Computed values

NaPd₂AuSi₂ (121) surface (Imma, orthorhombic) | r2SCAN | workfunction: 4.23 eV
MgZrN₂ (R3̄m, rhombohedral) | r2SCAN | calculated energy band gap: 1.45 eV
In₃AlSb₄ (P4̄3m, cubic) | HSE06 | calculated energy band gap: 0.78 eV
Sc6Fe2Hg (Immm) | r2SCAN | rigidity modulus: 33 GPa | elastic modulus: 86 GPa
Ca₃PbS₄ (R3̄m, rhombohedral) | r2SCAN+rVV10 | Fröhlich coupling constant for electrons: 2.06 | large electron polaron binding energy: 69.3 meV | effective mass of the large electron polaron: 0.959 mₑ | dimensionless Fröhlich parameter α (holes): 1.89 | large hole polaron binding energy: 62.33 meV | Fröhlich polaron mass for holes: 0.760 mₑ
Na₃CoO₃ (P1̄, triclinic) | Boltzmann equation in r2SCAN | ratio of coherence conductivity κc to total lattice thermal conductivity κL at room temperature (BTE with the r2SCAN functional): 16.40 % | mean phonon Γ/ω (r2SCAN, 300 K): 3.7 %
MgNiGe (Pnma, orthorhombic) | r2SCAN, for the best-conducting or the mean polarisation (remark: above a zero of ε1 at 2.54 eV that is too damped to count) | Epl of the lowest plasmon mode (best-conducting or average polarization): 16.74 eV
CuCo2SiO5 (C2/m) | r2SCAN+U | formation energy: -1.77 eV/atom
Ca₄Y₂Al₇Cr₂SiO₂₄ (P1, triclinic) | Meep, on r2SCAN+U with the gap of HSE06 | wire-grid polarizer extinction ratio at 365 nm: 3.2 dB | TM transmittance of the wire-grid polarizer at 365 nm: 82 %
silicon monotelluride (SiTe) (Pnma, orthorhombic), (101) surface | r2SCAN+rVV10 | surface energy γ: 0.22 J/m2
Mg₃Te₂Se (Cmc2₁, orthorhombic) | r2SCAN+rVV10 | formation energy: -1.17 eV/atom
Tb₅Te₆ (C2/m, monoclinic) | phonons alone in r2SCAN, at 300 K | r2SCAN electron mean free path at room temperature: 6.1 nm